DFT results

Within mBEEF, the (100) surface of NaBaAgSnSe4 (space group I-4) (3.7 Å film) is found to have an electron affinity of 3.97 eV.
As substituting for Te (site 2 of 2) in NbWSe3Te (space group P3m1) (1 in 6) was studied in optB88-vdW (remark: doubtful: it includes the strain energy of another functional's geometry), where its substitution energy equals 0.61 eV.
Lutetium substituting for yttrium in Mg2 Y1 (space group I4₁/amd) (site fraction 1/8) was studied in PBEsol, where its density of states within about 0.4 eV of the Fermi level equals 0.971 states/eV per atom.
Within PBEsol, neutral helium at an interstitial site in alpha-uranium trioxide (space group P-3m1) (36-atom simulation cell, O-rich chemical potentials) is found to have a defect formation energy of 0.84 eV.